DFT results

Q: What does r2SCAN meta-GGA give for Y₈O₁₂F₂ [P1̄]?
A: The net moment is 0.0 μB/atom.

Q: What does r2SCAN+D4 give for Li₄Cu(C₆H₄O₃N)₄(OH)·3H₂O [P1]?
A: The net moment is 0.0 μB/atom.

Task: estimate the r2SCAN meta-GGA result for Cu₂KRbTe₂ [P3̄m1].
Answer: bulk modulus 32 GPa

Task: estimate the r2SCAN+rVV10 result for a (001)-oriented surface of Al₈Li₃FrSb₄Te₈ [I4̄m2].
Answer: semilocal electron affinity 0.14 eV and semilocal ionisation energy 1.75 eV

Q: What does HSE06 hybrid DFT give for lanthanum yttrium sulfide [Ibca]?
A: The volume is 28 Å³/atom.

Task: estimate the r2SCAN meta-GGA result for a (201)-oriented surface of Mg₂PN₃ [P4₂/mnm].
Answer: surface energy 1.2 J/m2

Task: estimate the the single-layer tool (HSE06, on r2SCAN+rVV10's structure) result for Ba₃Ge₂Bi₃O₃H₃ [C2/m].
Answer: band gap of a free layer in HSE06 0.15 eV

Q: What does DFT-LDA give for a (0001)-oriented surface of Cd₂Hf₂N [P3̄m1]?
A: The surface energy is 1.1 J/m2.

Task: estimate the r2SCAN meta-GGA result for WFeN₂ [P6̄m2].
Answer: volume 10 Å³/atom

Task: estimate the r2SCAN meta-GGA result for IrZr₃ [P4/mmm] (element: Ir).
Answer: surface energy of the lowest termination of the easiest face 1.56 J/m² and share of Ir in the easiest face as seen from above 20 %

Q: What does r2SCAN+rVV10 give for Ba₇Cs₃N [P4/mbm]?
A: The volume is 66 Å³/atom.

Task: estimate the derived from r2SCAN, and from the RPA on the lowest face (on RPBE's orbitals, with r2SCAN's relaxation) result for AlOsFeTa [F4̄3m].
Answer: Griffith toughness by the RPA 1.56 MPa √m

Q: What does G0W0@r2SCAN give for MgSi₇P₂ [I4̄m2]?
A: The computed least direct gap by G0W0 with spin-orbit coupling is 1.07 eV and the computed excess of the least direct gap over the band gap by G0W0 with spin-orbit coupling is 0.03 eV.

Task: estimate the r2SCAN meta-GGA result for gadolinium aluminate [Pnma].
Answer: largest atomic moment 6.86 μB, magnetisation 0.00 T and lead of parallel spins over the best other order -3 meV per magnetic atom

Task: estimate the r2SCAN meta-GGA result for NaSc₈N₄H₇F₂₀ [Pm].
Answer: density 2.77 g/cm³, energy above competing phases 28 meV/atom and cohesive energy 5.25 eV/atom

Q: What does r2SCAN meta-GGA give for the (001) surface of Na2Cr2O7 [P-1] (no spin)?
A: The surface energy is 0.2 J/m2.

Q: What does r2SCAN meta-GGA give for a (112̄0)-oriented surface of SnIn₂Ni₂ [P3̄m1] (slab: large)?
A: The adsorption energy of H by r2SCAN is -0.27 eV, the adsorption energy of CO by r2SCAN is -1.32 eV and the adsorption energy of H less that of CO by r2SCAN is 1.05 eV.

Task: estimate the a learned potential, on a structure that the potential relaxed and DFT didn't result for Ta₃HfSbSe [P4mm].
Answer: volume by a learned potential, on a structure that it relaxed and DFT didn't 19.80 Å³ per atom, formation energy by a learned potential, on a structure that it relaxed and DFT didn't -0.524 eV per atom and energy above rivals by a learned potential, on a structure that it relaxed and DFT didn't 82 meV per atom

Task: estimate the the study of a defect (r2SCAN, against HSE06's band edges) result for interstitial Co in Be2Al3PN6 [P31m].
Answer: defect's formation energy in mid-gap, under the growth that favours it 4.84 eV and mid-gap cost of interstitial Co from its element 4.78 eV

Task: estimate the r2SCAN meta-GGA result for Zr₃N₂Se₂ [R3̄m].
Answer: volume 17 Å³/atom

Q: What does DD-r2SCANH with spin-orbit coupling give for K₃SiPo₃ [C2/c]?
A: The excess of the least direct gap over the band gap by DD-r2SCANH is 0.08 eV.

Task: estimate the r2SCAN+rVV10 result for a neutral Te vacancy in Cu3TaTe4 [P-43m].
Answer: change of the net moment by a vacancy 0.00 μB

Q: What does r2SCAN meta-GGA give for Al₂CrC₂ [C2]?
A: The largest atomic moment is 2.00 μB, the magnetisation is 0.00 T, the size of the spin polarisation at Fermi level is 0.00 % and the lead of parallel spins over the best other order is -258 meV per magnetic atom.

Task: estimate the r2SCAN meta-GGA result for a (101)-oriented surface of ZnLuAsO [P4/nmm].
Answer: surface energy 0.9 J/m2